DFT results

Crystal; System; Theory; Remark; Result
(2×1)-reconstructed Si0.5Ge0.5(100) with each dimer atom capped by one Cl; reaction SiHCl3 → SiHCl2* + Cl* (opening one of the surface's Si-Ge bonds), supercell area 1.22 nm², p_gas = 10 Pa; transition-state theory on HSE06-D3(BJ)//r2SCAN+rVV10; "r2SCAN+rVV10 missed its lab check on sticking probabilities; a lower path may exist; one random arrangement of the alloy; with estimated vibrations"; log10 of the rate constant of the reaction from the adsorbed state in s⁻¹ (250 °C) -14.2
Cu2O(100) with 5.6 bridging OH per nm² (a model of copper's native oxide), carrying the product of O-H* + Ru(PhEt)(Et-chd) → O-Ru(PhEt)(Et-chd·H)*; reaction Ru(PhEt)(Et-chd·H)* + H2 → Ru(Et-chd·H)(H2)* + PhEt, supercell area 1.43 nm², p_gas = 10 Pa; transition-state theory on rev-vdW-DF2//r2SCAN+rVV10; "not checked against measurements; a lower path may exist; from a constrained structure, not a true saddle; with estimated vibrations"; "Arrhenius activation energy of the reaction from the adsorbed state (250 °C) 0.93 eV; log10 of the rate constant of the reaction from the adsorbed state in s⁻¹ (250 °C) 2.4; log10 of the reaction probability per collision (250 °C) -9.9"
tetragonal (P42/nmc) ZrO2 with Sc on 3.12% of the cation sites and Ta on 3.12% of the cation sites; stress-free, one quasi-random Zr30ScTaO64 cell; HSE06; not checked against measurements; "shortest edge of the pseudocubic cell 5.070 Å; middle edge of the pseudocubic cell 5.071 Å; longest edge of the pseudocubic cell 5.202 Å"
amorphous Si3N4 with 4.3 NH2 and 4.3 NH per nm²; inhibitor layer of ethanol (bound by EtOH → C2H5O* + H*, opening a bond of the surface), 1.16 nm² cell; ωB97M-V//r2SCAN+rVV10; "r2SCAN+rVV10 missed its lab check on layers' densities and losses; one more molecule would fit; one patch of a glass that a learned potential made; sensitive to the site; the slab has a lower form; this layer may not form"; "reaction energy per added molecule (from 0.9 to 1.7 per nm²) -1.42 eV; reaction energy per added molecule (from 1.7 to 2.6 per nm²) -0.95 eV"
gas-phase ion-pair formation e⁻ + ReO2(NMe2) → ReO2⁻ + NMe2⁺ + e⁻; -; PBE0-D3(BJ)//ωB97X-D3(BJ); "not checked against measurements; a ground state's spin is unsure; the ion is taken intact, though it has a lower isomer"; thermochemical threshold energy at 0 K 10.65 eV
gaseous AlH(nBu); name: butylhydridoaluminium; ωB97M-V//ωB97X-D3(BJ); -; adiabatic ionization energy 5.80 eV
a-HfO2 with a surface OH coverage of 6.7 per nm²; "reaction Hf(NEtMe)4 → HfC12H32N4(H)* (in which the surface's O-H bond parts, with what it took from the surface in brackets; Hf(NEtMe)4 = tetrakis(ethylmethylamido)hafnium) at a full inhibitor layer of (dimethylamino)trimethylsilane (bound by SiMe3(NMe2) + H* → SiC3H9* + C2H7N; 2.5 per nm²), less one molecule per cell,, A = 1.19 nm² per cell"; ωB97M-V//r2SCAN+rVV10; "not checked against measurements; crowded by its periodic images; one patch of a glass that a learned potential made"; activation barrier (from the adsorbed state) 0.92 eV
CH3C(O)O adsorbed on the Ir(211) surface; -; rev-vdW-DF2; -; "net Bader charge on the adsorbate -0.47 e; work function change on adsorption (one adsorbate per 1.09 nm²) -0.75 eV; highest harmonic wavenumber of the adsorbate 3076 cm-1"
elementary step CH2CHCHCH2* + O* → CH2CHCCH2* + OH* on Rh(111); -; optB88-vdW//rev-vdW-DF2; not checked against measurements; reaction energy (each species adsorbed separately) 0.31 eV
non-crystalline Ga-Zn oxide of metal composition Ga:Zn = 2:1; Ga atom (bonded to 4 O at 1.80 to 2.00 Å), pristine, quenched model 2; HSE06 on r2SCAN geometries; "such values missed their lab check; a learned potential made the glass"; quadrupole coupling C_Q of ⁷¹Ga 24.1 MHz
tetragonal (P42/nmc) HfO2 with Ca on 6.25% of the cation sites and compensating vacancies on 3.12% of the O sites; clamped to the polar phase's (001) plane at 0% biaxial strain, in its own lowest orientation, one quasi-random Hf30Ca2O62 cell; r2SCAN+rVV10; the tetragonal cell is distorted, and is tetragonal only on average; "density 9.983 g/cm³; effective polar phonon frequency 266 cm-1"
neutral Ar atom interacting with a neutral Tc atom in vacuum; unrestricted formalism, lowest electronic state obtained; scalar-relativistic Hartree-Fock; unlike r2SCAN's; "net number of unpaired spins (0.35 Å apart) 1; net number of unpaired spins (0.4 Å apart) 1; net number of unpaired spins (1.8 Å apart) 5"
amorphous In-Ga oxide (In:Ga = 1:5); "H atom (of a hydroxyl; nearest O at 0.973 and 2.00 Å; its O has Ga at 1.88 Å (which has 4 O), In at 2.14 Å (6 O)) at interstitial H (charge +1; as a hydroxyl; nearest metals Ga at 2.4 Å, Ga at 2.6 Å, In at 2.7 Å, Ga at 2.9 Å and Ga at 3.6 Å)"; HSE06 on r2SCAN geometries; "such values missed their lab check, which had only other elements; a learned potential made the glass"; "quadrupole coupling C_Q of ²H 0.271 MHz; field-gradient asymmetry η 0.05"
aqueous cleavage of the Si-Si bond of Si(OH)-Si under the dimer of a nine-atom cage cut from Si(100) and capped with H (a cluster model of silicon) by F⁻; with 3 extra explicit water molecules and 1 M etchant, via an associative route; LC-ωPBE-D3(BJ)/SMD//B3LYP-D4; this method missed its lab check; Gibbs energy of the product complex relative to the separated reactants (25 °C) -36.6 kJ/mol
V_O defect in amorphous In-Ga-Zn oxide, In/Ga/Zn = 2/1/1; model 2 (171 atoms/cell); HSE06 + transition-state theory with r2SCAN prefactors; "a learned potential made the glass; not checked against measurements; corrected for the glass's own relaxation"; "log10 of the defect's diffusivity in cm²/s (charge +2, at 100 °C) -16.1; log10 of the defect's diffusivity in cm²/s (charge +2, at 200 °C) -13.1; log10 of the defect's diffusivity in cm²/s (charge +2, at 300 °C) -11.2; log10 of the defect's diffusivity in cm²/s (charge +2, at 400 °C) -9.9"
a-InGaZnO4; "Zn atom (neighbours O at 1.91, 2.01 and 2.03 Å; H at 1.67 Å; nearest metal Zn at 2.98 Å; 1.67 Å from the defect) at interstitial H (charge -1; as H on metal; nearest metals Zn at 1.7 Å, Zn at 1.7 Å, Zn at 2.6 Å, Zn at 2.8 Å and Zn at 3.3 Å)"; r²SCAN; "not checked against measurements; a learned potential made the glass; usually not the lowest form at this charge; includes a lasting rearrangement of the glass; without the cell's charged background, about 0.2 eV higher per unit of positive charge; with the core hole its sign may differ"; "initial-state Zn 1s binding-energy shift (relative to its element's mean in the defect-free film) 0.45 eV; initial-state Zn 1s binding-energy shift (relative to the same atom without the defect) 0.42 eV"